DFT results

formula, symmetry, system, theory, remark, result
In2BP3(1 0 0) surface, I-4m2, d_slab = 3.7 Å, mTASK, -, electron affinity 3.37 eV
YScAsSe, R3m, "neutral Se vacancy, 52-atom cell, from the pure elements", mBEEF, doubtful: it includes the strain energy of another functional's geometry, formation energy 4.45 eV
zinc-blende InP, F-43m, "cobalt-on-indium substitution (CoIn), substituted fraction x = 1/16", DD-PBE0, -, computed gap between filled and empty levels 0.000 eV; largest spin moment on one atom 1.955 μB
Sc6PTe3Se2, C2/m, "neutral missing tellurium atom (VTe) (site 1 of 2), periodic cell with 36 atoms", SOGGA, -, density of states within about 0.4 eV of the Fermi level 0.530 states/eV per atom
Ag3PSe4, Pmn21, "germanium-on-selenium substitution (GeSe) (site 1 of 3), substituted fraction x = 1/16", DFT-HSE06, -, substitution energy 1.59 eV
MgCr5S8, I-4m2, -, PBEsol+DMFT, -, largest lasting moment of a d shell in the paramagnet 3.898 μB; largest instantaneous moment of a d shell 4.039 μB
corundum-type Ti2O3, R-3c, "Nb substituting for Ti, 1 in 16", r²SCAN+D3(BJ)-ATM, -, density of states within about 0.4 eV of the Fermi level 0.528 states/eV per atom
cubic antiperovskite PdCu3N, -, "boron-on-nitrogen substitution (BN), substituted fraction x = 1/7", DFT-HSE06, -, substitution energy 0.29 eV
CaPdZnGa(11-20) surface, R3m, d_slab = 8.7 Å, mBEEF, -, work function 3.91 eV
InAl8(0 0 1) surface, I4/mmm, d_slab = 6.0 Å, PET-OMat-S (machine-learned potential), -, surface energy 0.74 J/m2
Hf4TiC5, -, "(100) film, about 7 Å thick ({310} on the underlying cubic axes), with B for the outermost C", DFT-PBEsol, -, mean distance to the nearest neighbour 2.157 Å; height between the outermost atoms 6.684 Å; distance from a replaced site to the nearest atom of the rest of the film 2.282 Å
Sr3YRhO6, R-3c, "Gd substituting for Y, 1 in 4", DFT-r2SCAN, -, net spin moment of the cell 7 μB; largest spin moment on one atom 6.909 μB